First-principles data

| Crystal | Symmetry | Functional | Result |
|---|---|---|---|
| YAgGa2 | Pnma | r2SCAN meta-GGA | field gradient Vzz (Y) 1.29 ×10²¹ V/m²; field gradient's asymmetry (Y) 0.58; field gradient Vzz (Ag) 1.23 ×10²¹ V/m²; field gradient's asymmetry (Ag) 0.16 |
| Rb2IF | P4/nmm | r²SCAN+rVV10 | field gradient Vzz (I) -1.41 ×10²¹ V/m²; field gradient's asymmetry (I) 0.00; quadrupole coupling size (I) 23.4 MHz; highest NQR line (I) 7.03 MHz; field gradient Vzz (F) -0.39 ×10²¹ V/m²; field gradient's asymmetry (F) 0.00 |
| C12H38B4N2O6 | P-1 | r²SCAN+rVV10 | field gradient Vzz (N) -4.03 ×10²¹ V/m²; field gradient's asymmetry (N) 0.19; quadrupole coupling size (N) 1.99 MHz; highest NQR line (N) 1.59 MHz |
| Eu3Y(PO4)4 | Cm | r2SCAN meta-GGA | field gradient Vzz (Y) -4.39 ×10²¹ V/m²; field gradient's asymmetry (Y) 0.51 |
| RbGeBr3 | Pna21 | r²SCAN+rVV10 | field gradient Vzz (Rb) 0.75 ×10²¹ V/m²; field gradient's asymmetry (Rb) 0.81; quadrupole coupling size (Rb) 2.41 MHz; highest NQR line (Rb) 1.33 MHz; field gradient Vzz (Ge) -4.08 ×10²¹ V/m²; field gradient's asymmetry (Ge) 0.30 |
| ScZnInSn | Pmmm | r2SCAN meta-GGA | field gradient Vzz (Sn) 19.7 ×10²¹ V/m²; field gradient's asymmetry (Sn) 0.19 |
| Zr2Rh4Pt2B | I4/mmm | r2SCAN meta-GGA | field gradient Vzz (Zr) 0.44 ×10²¹ V/m²; field gradient's asymmetry (Zr) 0.00; quadrupole coupling size (Zr) 1.87 MHz; highest NQR line (Zr) 0.562 MHz; field gradient Vzz (Rh) -2.81 ×10²¹ V/m²; field gradient's asymmetry (Rh) 0.80 |
| Ti3TaFe2 | P4/mmm | r2SCAN meta-GGA | field gradient Vzz (Ta) 3.77 ×10²¹ V/m²; field gradient's asymmetry (Ta) 0.00; quadrupole coupling size (Ta) 289 MHz; highest NQR line (Ta) 62.0 MHz; field gradient Vzz (Fe) 0.09 ×10²¹ V/m²; field gradient's asymmetry (Fe) 0.00 |
| Bi2WO4(TeO3)2 | C2/c | r²SCAN+rVV10 | field gradient Vzz (Bi) -19.3 ×10²¹ V/m²; field gradient's asymmetry (Bi) 0.44; quadrupole coupling size (Bi) 196 MHz; highest NQR line (Bi) 32.2 MHz; field gradient Vzz (W) -21.3 ×10²¹ V/m²; field gradient's asymmetry (W) 0.74 |
| Ir3Zn2Ga2 | R-3m | r2SCAN meta-GGA | field gradient Vzz (Zn) -4.28 ×10²¹ V/m²; field gradient's asymmetry (Zn) 0.00; quadrupole coupling size (Zn) 12.6 MHz; highest NQR line (Zn) 3.79 MHz; field gradient Vzz (Ga) 7.94 ×10²¹ V/m²; field gradient's asymmetry (Ga) 0.00 |
| Li5Pd6Ge | Cmmm | r2SCAN meta-GGA | field gradient Vzz (Ge) 0.87 ×10²¹ V/m²; field gradient's asymmetry (Ge) 0.52; quadrupole coupling size (Ge) 4.13 MHz; highest NQR line (Ge) 0.674 MHz |
| InTaOBr2Cl2 | C2 | r²SCAN+rVV10 | field gradient Vzz (In) -1.63 ×10²¹ V/m²; field gradient's asymmetry (In) 0.67; quadrupole coupling size (In) 30.3 MHz; highest NQR line (In) 4.87 MHz; field gradient Vzz (Ta) -59.1 ×10²¹ V/m²; field gradient's asymmetry (Ta) 0.29 |